First-principles data

MAX-phase Ti₂AlN, neutral Ti vacancy defect (Vac_Ti), 32-atom supercell, referenced to the pure elements by SevenNet-l3i5 (machine-learned potential) => formation energy 2.92 eV
TiSSe, neutral Se vacancy defect (Vac_Se) in a sheet, 36-atom supercell, referenced to the pure elements by PBE => formation energy 1.27 eV
cadmium zinc oxide (CdZn₂O₃) (P6₃mc, No. 186), neutral O vacancy defect (Vac_O) (next to 3 Cd and 1 Zn), 48-atom supercell, referenced to the pure elements by PBE+rVV10L (remark: doubtful: it includes the strain energy of another functional's geometry) => formation energy 1.75 eV
zirconium tungsten carbide (Zr₄WC₅) (R3̄m, No. 166), neutral C vacancy defect (Vac_C) (site 1 of 3), 30-atom supercell, referenced to the pure elements by r2SCAN => formation energy 1.15 eV